Computed values

Copper in an interstitial position in m-hafnium dioxide (charge +3) was studied in r2SCAN, where its Bader charge of O (one atom 3.4 Å from the defect's centre) equals -1.35 e and its Bader charge of O (mean over 2 atoms 4.1 Å from the defect's centre) equals -1.34 e.

Within r2SCAN on r2SCAN+rVV10 geometries, a surface O atom (bonded to Si, and to Zr of the adsorbate; 0.4 Å below the adsorbate-free surface's top heavy atom; one of 2 alike) beside the adsorbed product of the step O-H* + O-Zr(NMe2)3* → (O)2Zr(NMe2)2* + HNMe2 (earlier: Zr(NMe2)4 binds at O-H and loses NMe2 as HNMe2) on amorphous SiO2 with a surface OH density of 4.1 nm⁻² (coverage 0.69 per nm²) (remark: one small patch, and a learned potential made the glass; the surface is metastable, as it has a lower form; the product may have lower forms) is found to have a Bader charge of O (ground state) of -1.48 e, a Bader charge of O (with the core hole, counting its charge) of -0.84 e and a range of the initial-state O 1s shifts over the like atoms (highest less lowest) of 0.30 eV.

Within r2SCAN, nickel in an interstitial position in alpha-aluminium oxide (R-3c, no. 167) (charge 0, atom: O with 4 Al at 1.82 to 2.08 Å and 1 Ni at 1.83 Å, 1.8 Å from the defect) is found to have a Bader charge of O (ground state) of -1.60 e and a change in the Bader charge of O (from the perfect crystal) of 0.08 e.

The vacancy-yttrium pair (V_O–Y_Zr) in HfZrO4 (hafnium zirconate) (Pc, no. 7) (polar orthorhombic phase, Hf and Zr in alternate (001) planes, charge +1, on the O site with 2 Zr at 2.04 to 2.16 Å and 1 Hf at 2.13 Å, atom: O with 2 Hf at 2.11 to 2.22 Å, 1 Zr at 2.19 Å and 1 Y at 2.27 Å, 2.3 Å from the defect) was studied in r2SCAN, where its Bader charge of O (ground state) equals -1.35 e and its change in the Bader charge of O (from the perfect crystal) equals -0.01 e.